DFT results

crystal & space group & system & theory & remark & result \\
\hline
hydroxylated α-Al$_2$O$_3$(0001) slab carrying 15.3 bridging OH groups per square nanometer of surface & - & O atom (bonded to C and Nb; accepting 2 H bonds from O; one of 5 alike) of intact adsorbed Nb(OEt)5, coverage 0.73 per nm² & r2SCAN+rVV10 & - & d(O–C) 1.42 angstrom; d(O–Nb) 1.98 angstrom; shortest accepted hydrogen-bond distance r(H···A) with O as donor 1.74 angstrom; vertical distance above the highest heavy atom of the adsorbate-free surface 2.3 angstrom \\
uncovered Si(100)-p(2×2) with buckled surface dimers & - & reaction Ti(NMe2)4 → Ti(NMe2)3* + NMe2* (dissociative adsorption), 1.18 nm² cell & rev-vdW-DF2//r2SCAN+rVV10 & r2SCAN+rVV10 missed its lab check on barriers; a lower path may exist; crowded by its periodic images & activation barrier from the adsorbed state 0.31 eV \\
4H-SiC & - & Al replacing Si neighboring a Si-on-C antisite defect, 4H polytype, charge 0, spin 1/2, on the quasi-cubic site of C and the quasi-cubic site of Si, about C3v symmetry, nucleus: C with 4 Si at 1.87 to 1.90 Å, 3.2 Å from the atom with the most spin, mean of 3 alike & DD-PBE0 on HSE06 geometries & - & isotropic ¹³C hyperfine coupling constant 11.2 MHz; dipolar part of the ¹³C hyperfine interaction, (A∥ − A$_{iso}$)/2 3.20 MHz; net unpaired spin inside the atomic Voronoi polyhedron 0.031 electrons \\
an O vacancy near the interface of amorphous Al2O3 on SnO(001) & - & 2.7 Å into the SnO from interface 1, total charge +2, reaction: H in the O vacancy + H on a nearby anion → the vacancy + H2 & HISS & one path at one site in one model; not checked against measurements & reaction energy, ΔE 1.39 eV \\
Pd2Si & P-62m & dissolved Zn, rich limits set by the pure elements or spontaneous vacancies, ignoring other compounds & PBEsol on r2SCAN geometries & the same calculation in r2SCAN missed its lab check & activation energy for Pd-vacancy-mediated diffusion at equilibrium under Pd-rich conditions, referenced to the most stable site 5.14 eV; equilibrium activation energy for diffusion by the Pd vacancy mechanism, relative to its most stable site (Si-rich limit) 1.74 eV \\
the reaction SiCH3* → CH3* + Si* on Si-terminated IrSi(011) (axes b < a < c) precovered with 12.7 Si per nm² & - & 1.57 nm² cell & RPBE//rev-vdW-DF2 & not checked against measurements; the surface itself rearranges & reaction energy for separately adsorbed reactants and products -0.34 eV \\
reaction O2* → 2 O* on Si-terminated Mo3Si(110) precovered with 17.0 O per nm² & - & 1.35 nm² cell & harmonic transition-state theory on rev-vdW-DF2 & this method missed its lab check on clean surfaces' barriers; the surface itself rearranges; the layer rearranges into a lower form than its reference; an adsorbed state may be short-lived; it may split as it lands; the layer has a lower arrangement that the search missed; counts from the reactant's rearranged layer; the search may have missed a lower arrangement of the layer; may include a further rebuilding of the surface & lg(k$_{fwd}$/s⁻¹) at 200 °C 7.7; lg(k$_{fwd}$/s⁻¹) at 300 °C 8.6; lg(k$_{fwd}$/s⁻¹) at 400 °C 9.3 \\
Y- and V-codoped o-ZrO$_2$ (Pca2₁), Y at 6.25% and V at 6.25% of the cation sublattice & - & stress-free, one quasi-random Zr28Y2V2O64 cell & LDA & not checked against measurements & calculated band gap (counting any defect levels) 1.76 eV \\